DFT results

At the HSE06 level, Sc2C3N6 in R-3c (P = 5 GPa) shows a volumetric strain of -6.347 %.

At the HSE06 level, YBr3 in P63/m shows a calculated lowest direct bandgap of 4.070 eV.

At the GFN1-xTB (tight binding) level, GeSi3 in Pmmn shows a volume per atom of 22.6 Å³ per atom.

At the PET-OMAD-S (machine-learned potential) level, Nb4InSnC2 in P-6m2 shows a Hill-averaged shear modulus GH of 79.92 GPa, a Young's modulus (Voigt–Reuss–Hill average) of 204.1 GPa, a C11 of 247.8 GPa, a C12 of 87.45 GPa, a C13 of 117.2 GPa and a C33 of 234.3 GPa.

According to r2SCAN, Y3Pd3CdPb2 in Amm2 has a DOS near EF (about ±0.2 eV) of 0.539 states/eV per atom.

According to r2SCAN, Mo3Ga2 in P4/mbm has a volume per atom of 15.1 Å³ per atom.

According to HSE06, Ba2NiP2 in I4/mmm (P = 1 GPa) has a net magnetization of 0.40 μB per atom.

At the r2SCAN-L level, CoPd2 in C2/m (spin polarisation off) (remark: doubtful: it includes the strain energy of another functional's geometry) shows an energy relative to the ferromagnetically initialized state of 627.6 meV per Co atom.

At the PBEsol level, CrB-type NbB in Cmcm (+2.25% biaxial strain in the (001) plane, other dimensions held) shows a R(589 nm) of 51.65 %, a refractive index n (λ = 589 nm) of 3.202, an extinction coefficient at 589 nm of 2.972, a refractive index n (λ = 193 nm) of 1.868 and an extinction coefficient at 193 nm of 2.399.

According to r2SCAN+D3(BJ), Hf2Sn3Te10 in P-3m1 (-1% biaxial strain in the (0001) plane) has a DOS near EF (about ±0.4 eV) of 0.292 states/eV per atom, an E_strained − E_unstrained of 1.849 meV atom⁻¹ and a ⟨σ∥⟩ (tension positive) of -0.977 GPa.

At the r2SCAN level, Cd2SnSiAs2Sb2 in P1 shows a volume per atom of 29.3 Å³ per atom.

At the PBEsol level, RbKCdO2 in I4mm (biaxially strained by -1.5% in the (001) plane) shows a hole effective mass (harmonic mean over directions) of 1.895 m_0, a median of the energy distribution of optical transitions of 5.505 eV, an E_strained − E_unstrained of 1.595 meV atom⁻¹ and a ⟨σ∥⟩ (tension positive) of -0.654 GPa.

According to LDA+SOC, WTa in Cmme has a calculated Eg of 0.00 eV.

According to PBEsol, Ge3SnC4 in Pm has an E_f of 0.84 eV atom⁻¹.

According to r2SCAN, AlGa4Sb3As2 in R3m has a crystallographic density Dx of 5.130 g/cm^3, an average nearest-neighbor distance ⟨dNN⟩ of 2.539 angstrom, a cell parameter a of 4.222 angstrom, a cell parameter along the c axis of 51.64 angstrom and a Ga-site bond length averaged over the 4 nearest neighbours of 2.587 angstrom.

At the TASK level, AgTeS2 in Pmn21 (P = 1 GPa) shows a DOS near EF (about ±0.2 eV) of 0.163 states/eV per atom.

At the PBEsol level, Fe6TlSn in P4/mmm (no spin) shows a crystallographic density Dx of 11.03 g/cm^3 and an average nearest-neighbor distance ⟨dNN⟩ of 2.584 angstrom.

At the PBEsol level, Bi2Si2O7 in C2/m shows a volume per atom of 13.9 Å³ per atom.

At the GFN1-xTB (tight binding) level, NbWMoS6 in P3m1 (uniaxial strain ∥ [11-20]: -3%) (remark: doubtful: it relaxed to a cell whose proportions differ from the given one's by over 8%) shows a volume per atom of 16.5 Å³ per atom.

At the r2SCAN level, YPb2 in I41/amd (remark: doubtful: the cell is unstable against strain in DFT) shows a C11 of 53.86 GPa, a C12 of 49.98 GPa, a C13 of 41.45 GPa, a C33 of 72.89 GPa and a C44 of -10.63 GPa.

At the r2SCAN level, TaW4Cr4 in I4/mmm (biaxially strained by -2% in the (001) plane) shows a perpendicular strain ε⊥ along the (001) normal of 1.596 %.

At the HSE06 level, CsNbS2 in P-6m2 shows a calculated Eg of 0.61 eV.

According to DD-r2SCANH, β-KrF2 in P42/mnm (at 2 GPa) has a calculated lowest direct bandgap of 7.877 eV.

According to r2SCAN, KSc2NbO6 in R3 has a median of the energy distribution of optical transitions of 8.064 eV.